compound  space group  system  theory  remark  ¹³C Fermi contact term a [MHz]  axial component b of the carbon-13 hyperfine tensor (A∥ = a + 2b) [MHz]  Voronoi spin population of the atom [electrons]
4H-SiC  P63mc  Be on Si's site next to Mg on Si's site, 4H polytype, charge 0, spin 1, on the hexagonal site of Si and the hexagonal site of Si, about C1 symmetry, nucleus: C with 1 Be at 1.79 Å, 2 Si at 1.85 to 1.86 Å and 1 Mg at 2.14 Å, 3.58 Å from the atom with the most spin  DD-PBE0 on HSE06 geometries  may be spin-contaminated  1.99  8.81  0.199